Computed values

* gaseous HfEt, name: ethylhafnium: ωB97X-D3(BJ) Hf-C distance (center to ligand) 2.167 Å
* transition state of the gas-phase reaction Hf(CH3)2Cp2 + cyclo[OSiH2OSiH2] → Hf(OSiH2OSiH2(cyclo[CHCHCHCHCH]))(CH3)2Cp, singlet path; second reactant: a molecular model of a siloxane ring of two Si; surface modeled: silica: ωB97X-D3(BJ) Hf-C distance (breaking bond) 2.58 Å, Hf-C Mayer bond order (breaking bond) 0.67, Si-O distance (breaking bond) 1.89 Å, Si-O Mayer bond order (breaking bond) 0.58, Hf-O distance (forming bond) 2.13 Å, Hf-O Mayer bond order (forming bond) 0.52
* gas-phase reaction Hf(CH3)2Cp2 + SiH(NH2)3 → HfH(CH3)Cp2 + Si(CH3)(NH2)3, second reactant: a molecular model of a hydride on nitride; surface modeled: silicon nitride: ωB97X-D3(BJ) Hf-C distance (reacting bond in the first reactant) 2.25 Å, Hf-C Mayer bond order (reacting bond in the first reactant) 1.07, Hirshfeld charge on the Hf in the first reactant 0.53 e, Si-H distance (reacting bond in the second reactant) 1.49 Å, Si-H Mayer bond order (reacting bond in the second reactant) 0.95, Hirshfeld charge on the Si in the second reactant 0.42 e
* gaseous HfMeCl3⁺, doublet, cation of: trichloro(methyl)hafnium: ωB97X-D3(BJ) Hf-C distance 2.500 Å, Hf-Cl distance (center to ligand) 2.272 Å, smallest C-Hf-Cl angle 104 degrees, largest C-Hf-Cl angle 105 degrees, Cl-Hf-Cl angle 114 degrees
* gaseous HfEt(NMe2)2⁻, singlet, anion of: bis(dimethylamido)(ethyl)hafnium: ωB97X-D3(BJ) (remark: more diffuse functions might bind the anion more) Hf-C distance (center to ligand) 2.255 Å, Hf-N distance (center to ligand) 2.063 Å, smallest C-Hf-N angle 112 degrees, largest C-Hf-N angle 123 degrees, N-Hf-N angle 125 degrees
* gas-phase reaction HfCpCl3 + HOSiH2OSiH2OH → Hf(OSiH2OSiH2OH)Cl3 + CpH, second reactant: a molecular model of a pair of neighbouring silanols; surface modeled: silica: ωB97X-D3(BJ) Hf-C distance (reacting bond in the first reactant) 2.47 Å, Hf-C Mayer bond order (reacting bond in the first reactant) 1.82, Hirshfeld charge on the Hf in the first reactant 0.56 e, H-O distance (shorter reacting bond in the second reactant) 0.96 Å, H-O Mayer bond order (shorter reacting bond in the second reactant) 0.94, H-O distance (longer reacting bond in the second reactant) 0.97 Å
* gaseous HfMe(NMe2)⁻, doublet, anion of: (dimethylamido)(methyl)hafnium: ωB97X-D3(BJ) (remark: more diffuse functions might bind the anion more) Hf-C distance (center to ligand) 2.249 Å, Hf-N distance 2.069 Å, C-Hf-N angle 132 degrees
* gas-phase reaction Hf(CH3O)(MeCp)2(CH3) + Si(NH2)4 → Hf(NHSi(NH2)3)(CH3O)(MeCp)2 + CH4, second reactant: a molecular model of an amino group; surface modeled: silicon nitride: ωB97X-D3(BJ) Hf-C distance (reacting bond in the first reactant) 2.27 Å, Hf-C Mayer bond order (reacting bond in the first reactant) 1.07, Hirshfeld charge on the Hf in the first reactant 0.56 e, H-N distance (reacting bond in the second reactant) 1.01 Å, H-N Mayer bond order (reacting bond in the second reactant) 0.95
* gaseous HfMeF3, name: trifluoro(methyl)hafnium: ωB97X-D3(BJ) Hf-C distance 2.202 Å, Hf-F distance (center to ligand) 1.908 Å, smallest C-Hf-F angle 106 degrees, largest C-Hf-F angle 107 degrees, F-Hf-F angle 112 degrees
* the transition state of the gas-phase reaction HfCp2Cl2 + Si(OH)(NH2)3 → Hf(OSi(NH2)3)CpCl2 + CpH, singlet path; second reactant: a molecular model of a silanol on nitride; surface modeled: silicon nitride: ωB97X-D3(BJ) (remark: another of the model's groups binds in the highest saddle, which may lie too low) Hf-C distance (breaking bond) 2.67 Å, Hf-C Mayer bond order (breaking bond) 0.86, H-O distance (breaking bond) 1.31 Å, H-O Mayer bond order (breaking bond) 0.30, Hf-O distance (forming bond) 2.11 Å, Hf-O Mayer bond order (forming bond) 0.60
* gaseous HfPh(OMe)3⁻, doublet, anion of: trimethoxo(phenyl)hafnium: ωB97X-D3(BJ) (remark: the ion is at best metastable) Hf-C distance (center to ligand) 2.315 Å, shortest Hf-O distance (center to ligand) 1.983 Å, longest Hf-O distance (center to ligand) 1.992 Å, smallest C-Hf-O angle 90 degrees, largest C-Hf-O angle 120 degrees, smallest O-Hf-O angle 96 degrees